Relaxed structures from a DFT study of interstitial O at the 1/2⟨110⟩ 60° dislocation in Au (Fm-3m)

They can include metastable forms and reference structures, such as a clean host or a free molecule. Learned potentials proposed many of the starting structures, and made any amorphous part.

The defect in the dipole's cell (Au630O), relaxed in PBEsol with the first 420 atoms held:
631
Lattice="43.9403 0 -0.7218 1.2405 28.2963 0.7132 0 0 8.6613" pbc="T T T"
Au 36.045 0.956 -0.277
Au 42.462 10.467 -0.264
Au 44.093 12.923 -0.321
Au 37.706 3.279 -0.156
Au 29.203 5.614 -0.243
Au 34.266 5.583 -0.192
Au 24.117 5.735 -0.234
Au 30.933 7.942 -0.177
Au 25.957 8.037 -0.189
Au 40.888 8.031 -0.162
Au 37.557 10.347 -0.157
Au 39.202 12.779 -0.186
Au 40.848 15.215 -0.201
Au 42.473 17.647 -0.219
Au 41.219 1.049 -0.068
Au 39.33 5.637 -0.109
Au 35.922 7.942 -0.146
Au 32.637 10.303 -0.128
Au 42.842 3.41 -0.025
Au 3.418 10.666 0.269
Au 39.146 24.696 0.317
Au 1.867 8.208 0.388
Au 1.799 15.387 0.369
Au 40.818 26.998 0.543
Au 42.774 22.468 0.58
Au 0.494 5.775 0.713
Au 44.384 24.811 0.692
Au 2.457 1.239 0.805
Au 4.097 3.591 0.917
Au 7.662 1.351 1.085
Au 18.012 1.334 1.193
Au 12.848 1.4 1.218
Au 35.143 3.259 1.212
Au 19.751 3.582 1.217
Au 31.735 5.588 1.218
Au 26.666 5.664 1.198
Au 21.545 5.822 1.233
Au 5.761 5.899 1.224
Au 43.357 8.107 1.224
Au 40.011 10.398 1.245
Au 41.647 12.837 1.196
Au 43.294 15.285 1.17
Au 38.634 0.983 1.28
Au 9.334 3.659 1.262
Au 14.542 3.7 1.284
Au 36.798 5.597 1.295
Au 16.305 5.97 1.303
Au 33.429 7.931 1.283
Au 28.44 7.978 1.257
Au 38.409 7.977 1.301
Au 23.492 8.119 1.263
Au 18.646 8.322 1.307
Au 30.175 10.324 1.317
Au 35.1 10.313 1.308
Au 25.274 10.454 1.323
Au 36.76 12.731 1.304
Au 38.409 15.168 1.304
Au 40.026 17.601 1.315
Au 41.597 20.023 1.274
Au 43.805 1.14 1.448
Au 40.27 3.332 1.357
Au 41.872 5.698 1.374
Au 11.007 5.981 1.366
Au 9.122 8.33 1.445
Au 13.89 8.419 1.369
Au 20.42 10.669 1.357
Au 15.572 10.831 1.417
Au 10.721 10.801 1.496
Au 12.356 13.234 1.533
Au 17.24 13.196 1.471
Au 4.005 22.616 1.545
Au 2.067 27.171 1.468
Au 5.866 10.718 1.619
Au 7.485 13.149 1.627
Au 9.132 15.587 1.625
Au 14.023 15.634 1.564
Au 10.79 18.008 1.618
Au 15.715 18.008 1.606
Au 7.477 20.34 1.625
Au 12.456 20.394 1.639
Au 9.081 22.722 1.625
Au 5.604 24.982 1.56
Au 7.237 27.334 1.633
Au 4.296 8.295 1.67
Au 4.246 15.476 1.737
Au 5.88 17.917 1.686
Au 2.531 20.204 1.712
Au 40.108 22.419 1.679
Au 14.144 22.739 1.703
Au 10.732 25.063 1.705
Au 0.971 10.565 1.813
Au 2.598 13.026 1.765
Au 0.98 17.745 1.847
Au 15.841 25.058 1.786
Au 12.407 27.382 1.825
Au 17.54 27.356 1.858
Au 41.772 24.726 1.986
Au 43.414 27.073 2.108
Au 1.488 3.501 2.22
Au 3.093 5.848 2.314
Au 5.052 1.319 2.366
Au 36.045 0.956 2.61
Au 10.262 1.38 2.627
Au 6.723 3.623 2.591
Au 29.203 5.614 2.644
Au 42.462 10.467 2.623
Au 44.093 12.923 2.566
Au 44.024 20.101 2.555
Au 15.429 1.388 2.66
Au 37.706 3.279 2.731
Au 11.938 3.695 2.737
Au 17.148 3.66 2.698
Au 34.266 5.583 2.695
Au 24.117 5.735 2.653
Au 18.942 5.908 2.709
Au 30.933 7.942 2.711
Au 35.922 7.942 2.741
Au 25.957 8.037 2.698
Au 40.888 8.031 2.725
Au 21.054 8.219 2.725
Au 37.557 10.347 2.73
Au 39.202 12.779 2.701
Au 40.848 15.215 2.687
Au 42.473 17.647 2.668
Au 41.219 1.049 2.819
Au 39.33 5.637 2.779
Au 8.383 5.939 2.796
Au 13.651 5.997 2.784
Au 11.514 8.386 2.846
Au 16.263 8.397 2.781
Au 32.637 10.303 2.759
Au 22.843 10.556 2.78
Au 17.998 10.77 2.828
Au 42.842 3.41 2.863
Au 13.146 10.839 2.897
Au 19.678 13.114 2.891
Au 14.798 13.238 2.943
Au 1.439 22.538 2.922
Au 3.031 24.902 2.941
Au 6.713 8.3 2.967
Au 8.297 10.752 2.992
Au 9.92 13.196 3.019
Au 11.576 15.624 3.033
Au 16.472 15.608 2.99
Au 6.548 22.679 3.028
Au 4.653 27.264 2.984
Au 5.044 13.1 3.134
Au 6.69 15.538 3.118
Au 8.333 17.971 3.086
Au 13.252 18.023 3.052
Au 4.998 20.283 3.091
Au 9.963 20.378 3.069
Au 14.952 20.387 3.098
Au 11.613 22.74 3.112
Au 8.168 25.039 3.072
Au 3.418 10.666 3.156
Au 3.428 17.845 3.199
Au 39.146 24.696 3.204
Au 13.289 25.069 3.204
Au 9.827 27.364 3.191
Au 1.867 8.208 3.275
Au 1.799 15.387 3.256
Au 14.975 27.384 3.3
Au 40.818 26.998 3.43
Au 42.774 22.468 3.467
Au 0.494 5.775 3.6
Au 44.384 24.811 3.579
Au 2.457 1.239 3.692
Au 4.097 3.591 3.804
Au 7.662 1.351 3.972
Au 18.012 1.334 4.08
Au 12.848 1.4 4.105
Au 35.143 3.259 4.099
Au 19.751 3.582 4.104
Au 9.334 3.659 4.149
Au 31.735 5.588 4.105
Au 26.666 5.664 4.085
Au 21.545 5.822 4.12
Au 5.761 5.899 4.111
Au 28.44 7.978 4.144
Au 43.357 8.107 4.111
Au 40.011 10.398 4.132
Au 41.647 12.837 4.083
Au 43.294 15.285 4.057
Au 38.634 0.983 4.167
Au 40.27 3.332 4.244
Au 14.542 3.7 4.171
Au 36.798 5.597 4.182
Au 16.305 5.97 4.191
Au 33.429 7.931 4.17
Au 38.409 7.977 4.188
Au 23.492 8.119 4.15
Au 18.646 8.322 4.194
Au 30.175 10.324 4.204
Au 35.1 10.313 4.195
Au 25.274 10.454 4.21
Au 20.42 10.669 4.245
Au 36.76 12.731 4.191
Au 38.409 15.168 4.191
Au 40.026 17.601 4.202
Au 41.597 20.023 4.161
Au 43.805 1.14 4.335
Au 41.872 5.698 4.261
Au 11.007 5.981 4.253
Au 9.122 8.33 4.332
Au 13.89 8.419 4.257
Au 15.572 10.831 4.304
Au 10.721 10.801 4.383
Au 12.356 13.234 4.42
Au 17.24 13.196 4.358
Au 4.005 22.616 4.433
Au 5.604 24.982 4.447
Au 2.067 27.171 4.355
Au 5.866 10.718 4.506
Au 7.485 13.149 4.514
Au 9.132 15.587 4.512
Au 14.023 15.634 4.451
Au 10.79 18.008 4.505
Au 15.715 18.008 4.493
Au 7.477 20.34 4.512
Au 12.456 20.394 4.526
Au 9.081 22.722 4.512
Au 7.237 27.334 4.52
Au 4.296 8.295 4.557
Au 4.246 15.476 4.624
Au 5.88 17.917 4.573
Au 2.531 20.204 4.599
Au 40.108 22.419 4.566
Au 14.144 22.739 4.59
Au 10.732 25.063 4.592
Au 0.971 10.565 4.7
Au 2.598 13.026 4.652
Au 0.98 17.745 4.734
Au 15.841 25.058 4.673
Au 12.407 27.382 4.712
Au 17.54 27.356 4.746
Au 41.772 24.726 4.873
Au 43.414 27.073 4.996
Au 1.488 3.501 5.107
Au 3.093 5.848 5.201
Au 5.052 1.319 5.253
Au 44.024 20.101 5.442
Au 36.045 0.956 5.497
Au 10.262 1.38 5.514
Au 15.429 1.388 5.547
Au 6.723 3.623 5.478
Au 29.203 5.614 5.531
Au 24.117 5.735 5.54
Au 42.462 10.467 5.51
Au 44.093 12.923 5.453
Au 37.706 3.279 5.618
Au 11.938 3.695 5.624
Au 17.148 3.66 5.586
Au 34.266 5.583 5.582
Au 18.942 5.908 5.596
Au 30.933 7.942 5.598
Au 35.922 7.942 5.628
Au 25.957 8.037 5.586
Au 40.888 8.031 5.612
Au 21.054 8.219 5.612
Au 32.637 10.303 5.647
Au 37.557 10.347 5.617
Au 39.202 12.779 5.588
Au 40.848 15.215 5.574
Au 42.473 17.647 5.555
Au 41.219 1.049 5.706
Au 39.33 5.637 5.666
Au 8.383 5.94 5.683
Au 13.651 5.997 5.671
Au 11.514 8.386 5.733
Au 16.263 8.397 5.668
Au 22.843 10.556 5.667
Au 17.998 10.77 5.715
Au 42.842 3.41 5.75
Au 13.145 10.839 5.784
Au 19.678 13.114 5.778
Au 14.798 13.238 5.83
Au 1.439 22.538 5.809
Au 3.031 24.902 5.828
Au 6.713 8.3 5.855
Au 8.297 10.752 5.879
Au 9.92 13.196 5.906
Au 11.576 15.624 5.92
Au 16.472 15.608 5.877
Au 13.252 18.023 5.939
Au 6.548 22.679 5.916
Au 4.653 27.264 5.871
Au 3.418 10.666 6.043
Au 5.044 13.1 6.021
Au 6.69 15.538 6.005
Au 8.333 17.971 5.973
Au 4.998 20.283 5.978
Au 9.963 20.378 5.956
Au 14.952 20.387 5.985
Au 11.613 22.74 5.999
Au 8.168 25.039 5.959
Au 1.799 15.387 6.143
Au 3.428 17.845 6.086
Au 39.146 24.696 6.091
Au 13.289 25.069 6.091
Au 9.827 27.364 6.078
Au 1.867 8.208 6.162
Au 14.975 27.384 6.187
Au 40.818 26.998 6.317
Au 42.774 22.468 6.354
Au 0.494 5.775 6.487
Au 44.384 24.811 6.466
Au 2.457 1.239 6.579
Au 4.097 3.591 6.692
Au 7.662 1.351 6.859
Au 43.294 15.285 6.944
Au 18.012 1.334 6.968
Au 12.848 1.4 6.992
Au 35.143 3.259 6.987
Au 19.751 3.582 6.991
Au 9.334 3.659 7.037
Au 31.735 5.588 6.992
Au 26.666 5.664 6.973
Au 21.545 5.822 7.007
Au 5.761 5.899 6.998
Au 28.44 7.978 7.031
Au 23.492 8.119 7.038
Au 43.357 8.107 6.999
Au 40.011 10.398 7.019
Au 41.647 12.837 6.971
Au 41.597 20.023 7.048
Au 38.634 0.983 7.053
Au 40.27 3.332 7.131
Au 14.542 3.7 7.058
Au 36.798 5.597 7.069
Au 41.872 5.698 7.149
Au 11.007 5.981 7.14
Au 16.305 5.97 7.078
Au 33.429 7.931 7.057
Au 38.409 7.977 7.075
Au 18.646 8.322 7.081
Au 13.89 8.419 7.144
Au 30.175 10.324 7.091
Au 35.1 10.313 7.083
Au 25.274 10.454 7.098
Au 20.42 10.669 7.131
Au 36.76 12.731 7.079
Au 38.409 15.168 7.079
Au 40.026 17.601 7.09
Au 43.805 1.14 7.223
Au 9.122 8.33 7.219
Au 15.572 10.831 7.191
Au 17.24 13.196 7.245
Au 2.067 27.171 7.242
Au 10.721 10.801 7.27
Au 12.356 13.234 7.307
Au 14.023 15.634 7.338
Au 4.005 22.616 7.32
Au 5.604 24.982 7.334
Au 4.296 8.295 7.444
Au 5.866 10.718 7.393
Au 7.485 13.149 7.402
Au 9.132 15.587 7.399
Au 10.79 18.008 7.392
Au 15.715 18.008 7.38
Au 7.477 20.34 7.399
Au 12.456 20.394 7.413
Au 9.081 22.722 7.399
Au 7.237 27.334 7.407
Au 2.598 13.026 7.539
Au 4.246 15.476 7.511
Au 5.88 17.917 7.461
Au 2.531 20.204 7.486
Au 40.108 22.419 7.454
Au 14.144 22.739 7.477
Au 10.732 25.063 7.479
Au 0.971 10.565 7.586
Au 0.98 17.745 7.621
Au 15.841 25.058 7.56
Au 12.407 27.382 7.599
Au 17.54 27.356 7.633
Au 41.772 24.726 7.76
Au 43.414 27.073 7.883
Au 1.488 3.502 7.994
Au 5.052 1.319 8.14
Au 3.093 5.848 8.088
Au 44.024 20.101 8.33
Au 10.262 1.38 8.401
Au 15.429 1.388 8.434
Au 6.723 3.623 8.365
Au 11.938 3.695 8.511
Au 17.148 3.66 8.472
Au 18.942 5.908 8.483
Au 21.054 8.219 8.499
Au 8.383 5.939 8.569
Au 13.651 5.997 8.558
Au 11.514 8.386 8.62
Au 16.263 8.397 8.555
Au 22.843 10.556 8.554
Au 17.998 10.77 8.602
Au 6.713 8.3 8.741
Au 13.146 10.839 8.671
Au 19.678 13.114 8.665
Au 14.798 13.238 8.717
Au 1.439 22.538 8.695
Au 3.031 24.902 8.715
Au 8.297 10.752 8.766
Au 9.92 13.196 8.793
Au 11.576 15.624 8.807
Au 16.472 15.608 8.764
Au 13.252 18.023 8.826
Au 9.963 20.378 8.843
Au 6.548 22.679 8.802
Au 8.168 25.039 8.846
Au 4.653 27.264 8.757
Au 5.044 13.1 8.908
Au 6.69 15.538 8.892
Au 8.333 17.971 8.86
Au 4.998 20.283 8.865
Au 14.952 20.387 8.872
Au 11.613 22.74 8.886
Au 3.428 17.845 8.973
Au 13.289 25.069 8.977
Au 9.827 27.364 8.965
Au 14.975 27.384 9.074
Au 30.895 0.947 -0.372
Au 25.777 1.039 -0.361
Au 20.594 1.26 -0.285
Au 27.487 3.314 -0.307
Au 32.584 3.259 -0.28
Au 22.347 3.494 -0.267
Au 27.718 10.364 -0.125
Au 29.425 12.707 -0.067
Au 34.32 12.699 -0.106
Au 35.977 15.124 -0.092
Au 37.598 17.565 -0.062
Au 24.533 12.88 -0.036
Au 31.105 15.078 -0.019
Au 26.211 15.179 0.035
Au 32.753 17.492 0.023
Au 39.18 20.016 -0.032
Au 21.352 15.453 0.073
Au 27.915 17.451 0.128
Au 23.052 17.796 0.14
Au 34.373 19.941 0.079
Au 37.512 22.376 0.13
Au 29.626 19.856 0.151
Au 24.832 20.144 0.2
Au 19.921 20.297 0.221
Au 32.393 22.34 0.167
Au 28.745 24.634 0.217
Au 33.989 24.663 0.203
Au 21.717 22.611 0.272
Au 23.499 24.887 0.311
Au 18.383 25.02 0.347
Au 30.446 26.935 0.27
Au 35.626 26.962 0.305
Au 25.263 27.127 0.325
Au 26.733 22.545 0.429
Au 20.102 27.301 0.399
Au 33.459 0.945 1.102
Au 28.339 0.969 1.068
Au 23.184 1.169 1.115
Au 30.035 3.272 1.139
Au 24.931 3.391 1.149
Au 31.877 12.688 1.36
Au 26.975 12.773 1.395
Au 22.108 13.009 1.426
Au 33.545 15.092 1.39
Au 35.178 17.522 1.428
Au 28.664 15.089 1.461
Au 23.784 15.348 1.496
Au 18.916 15.543 1.532
Au 30.341 17.463 1.517
Au 36.769 19.982 1.484
Au 25.476 17.684 1.559
Au 20.619 17.887 1.596
Au 31.99 19.907 1.556
Au 27.236 20.019 1.607
Au 29.586 22.34 1.607
Au 34.919 22.347 1.569
Au 31.331 24.612 1.641
Au 22.384 20.224 1.66
Au 17.438 20.352 1.662
Au 24.231 22.546 1.722
Au 19.188 22.671 1.726
Au 36.552 24.674 1.671
Au 33.015 26.925 1.716
Au 27.871 26.993 1.73
Au 26.059 24.842 1.76
Au 20.93 24.963 1.776
Au 38.213 26.974 1.832
Au 22.671 27.229 1.809
Au 30.893 0.94 2.514
Au 25.779 1.048 2.53
Au 20.596 1.258 2.604
Au 27.489 3.315 2.58
Au 32.585 3.257 2.606
Au 22.346 3.492 2.623
Au 27.719 10.365 2.763
Au 29.426 12.709 2.825
Au 34.321 12.698 2.781
Au 24.537 12.897 2.849
Au 35.977 15.124 2.796
Au 37.599 17.565 2.825
Au 31.113 15.07 2.869
Au 26.216 15.23 2.915
Au 32.765 17.484 2.912
Au 39.181 20.018 2.853
Au 21.354 15.454 2.958
Au 27.899 17.563 2.974
Au 23.054 17.796 3.025
Au 18.171 17.957 3.046
Au 29.612 19.929 3.026
Au 34.371 19.937 2.965
Au 32.239 22.326 3.024
Au 37.497 22.375 3.015
Au 24.833 20.143 3.087
Au 19.913 20.294 3.108
Au 26.91 22.446 3.126
Au 33.93 24.631 3.085
Au 28.715 24.652 3.113
Au 21.707 22.61 3.159
Au 16.665 22.717 3.166
Au 23.468 24.905 3.2
Au 18.385 25.02 3.234
Au 30.439 26.924 3.156
Au 35.602 26.946 3.19
Au 25.248 27.156 3.214
Au 20.103 27.3 3.287
Au 33.459 0.943 3.986
Au 28.335 0.969 3.955
Au 23.185 1.162 4.009
Au 30.034 3.272 4.025
Au 24.931 3.389 4.039
Au 31.877 12.688 4.25
Au 26.974 12.785 4.275
Au 22.108 13.008 4.312
Au 28.66 15.115 4.33
Au 33.547 15.089 4.281
Au 35.179 17.521 4.319
Au 23.784 15.346 4.381
Au 18.916 15.542 4.418
Au 30.342 17.473 4.374
Au 25.475 17.682 4.445
Au 31.996 19.902 4.435
Au 36.768 19.981 4.37
Au 34.907 22.344 4.439
Au 20.618 17.886 4.482
Au 27.237 20.017 4.515
Au 22.38 20.222 4.543
Au 29.568 22.336 4.515
Au 31.323 24.606 4.538
Au 36.551 24.669 4.549
Au 17.438 20.352 4.552
Au 24.211 22.546 4.565
Au 19.189 22.67 4.612
Au 26.05 24.854 4.58
Au 33.012 26.921 4.602
Au 27.872 26.986 4.621
Au 20.93 24.962 4.671
Au 38.213 26.972 4.715
Au 22.671 27.225 4.707
Au 30.89 0.945 5.399
Au 25.778 1.037 5.417
Au 20.594 1.258 5.491
Au 27.487 3.314 5.467
Au 32.583 3.259 5.491
Au 22.347 3.491 5.509
Au 27.719 10.368 5.647
Au 29.424 12.713 5.707
Au 34.321 12.698 5.669
Au 24.533 12.885 5.734
Au 35.978 15.123 5.684
Au 37.599 17.565 5.712
Au 39.18 20.016 5.74
Au 31.105 15.081 5.754
Au 26.211 15.196 5.796
Au 21.352 15.452 5.844
Au 27.915 17.483 5.823
Au 32.754 17.49 5.802
Au 26.691 22.534 5.826
Au 23.051 17.794 5.911
Au 18.172 17.958 5.934
Au 29.633 19.864 5.897
Au 34.372 19.939 5.857
Au 32.375 22.332 5.878
Au 37.511 22.374 5.899
Au 24.826 20.141 5.971
Au 19.921 20.296 5.996
Au 28.734 24.616 6.012
Au 33.981 24.655 5.968
Au 30.437 26.929 6.04
Au 21.713 22.61 6.054
Au 16.668 22.717 6.052
Au 23.496 24.885 6.093
Au 18.383 25.02 6.121
Au 35.623 26.957 6.073
Au 25.261 27.126 6.115
Au 20.101 27.301 6.175
Au 28.332 0.965 6.842
Au 33.469 0.958 6.874
Au 23.185 1.16 6.893
Au 30.032 3.271 6.912
Au 24.93 3.388 6.924
Au 31.875 12.69 7.135
Au 26.975 12.773 7.163
Au 22.105 13.005 7.199
Au 28.659 15.097 7.223
Au 33.543 15.093 7.166
Au 35.176 17.523 7.204
Au 23.777 15.328 7.269
Au 18.916 15.544 7.306
Au 30.328 17.465 7.277
Au 25.46 17.6 7.334
Au 31.989 19.917 7.33
Au 36.771 19.98 7.257
Au 34.945 22.349 7.332
Au 20.62 17.887 7.37
Au 27.202 19.715 7.385
Au 22.391 20.227 7.433
Au 17.441 20.352 7.438
O 27.865 21.79 7.437
Au 29.994 22.341 7.384
Au 31.42 24.683 7.423
Au 36.566 24.676 7.44
Au 24.265 22.542 7.481
Au 19.189 22.672 7.501
Au 26.094 24.784 7.497
Au 27.871 26.969 7.504
Au 33.05 26.959 7.49
Au 20.934 24.962 7.554
Au 38.219 26.975 7.604
Au 22.674 27.222 7.589
Au 18.172 17.958 8.82
Au 16.667 22.717 8.94
